With transition-state theory on r2SCAN+rVV10 (no better than guessing on published processes), we obtain for the initial uptake of bis(ethylcyclopentadienyl)ruthenium after the inhibitor pyridine (100 Pa; a full layer wherever it stays) on bare Cu(111) surface versus a methylated amorphous SiO2 surface used to model SiOCH, with 2.8 Si-CH3 and 1.4 OH per nm² (precursor at 10 Pa) (remark: this method missed its lab check on sticking probabilities; first steps on ideal surfaces, not a film's selectivity; one patch of a glass that a learned potential made; the slab may have a lower form; this approach missed its lab check on selectivity; uptake on Cu(111) is rough; uptake on SiOCH may be too high) a log10 of the ratio of the uptake rate on Cu(111) to that on SiOCH at 250 °C of -3.5 and a log10 of the ratio of the uptake rate on Cu(111) to that on SiOCH at 350 °C of 12.6.